| formula | symmetry | theory | shear modulus [GPa] | E-modulus [GPa] |
|---|---|---|---|---|
| Ni7Fe10O24 | C2/m, monoclinic | r2SCAN | 52 | 144 |
| MnSi2 | Fddd | r2SCAN | 123 | 298 |